Simulation summary

ScOI, N substituting for O (site 2 of 2) in a sheet, 1 in 8 | HSE06 | calculated widest gap near the Fermi level 3.174 eV | calculated gap between filled and empty levels 0.000 eV
NbFeIrAl [F-43m], neutral Ir_Nb center, 32-atom cell | PBEsol+DMFT | largest lasting moment of a d shell in the paramagnet 1.605 μB | largest instantaneous moment of a d shell 2.138 μB
MgZnGe2P4 [I-4] | r²SCAN | volume 21.0 Å³ per atom
SrCuGe [P63/mmc], neutral V_Ge center, 24-atom cell | r²SCAN | mean outward shift of the defect site's first shell of neighbours 0.231 Å | largest shift of a host atom 0.231 Å
Ca3Zn2As4 [C2/m], (010) surface, 6.2 Å film | r²SCAN | ionization energy 3.52 eV
In3GaS4 [Pm], neutral V_In center (site 1 of 3), 32-atom cell, from the pure elements | r²SCAN (remark: doubtful: it includes the strain energy of another functional's geometry) | formation energy 3.88 eV
Ba2Y2O5(010) surface [C2/m], 8.5 Å film | HSE12 | electron affinity 0.82 eV
Cs2SnCl6 (cesium chlorostannate) [P-3m1], (10-10) facet, 6.2 Å film | vdW-DF2 | ionization energy 6.57 eV
MgZr3(100) surface [Pmmn], 10.3 Å film | HSE12s | calculated band gap 0.00 eV
MgYAlGe2(11-20) surface [P3m1], 4.2 Å film | PBEsol | calculated smallest direct gap 0.762 eV
rhombohedral perovskite LaCuO3, Ge_Cu center, 1 in 8 | HSE06 (remark: doubtful: it includes the strain energy of another functional's geometry) | substitution energy -4.86 eV
rock-salt YSe [Fm-3m], (001) surface, 14.2 Å film | LDA | work function 3.23 eV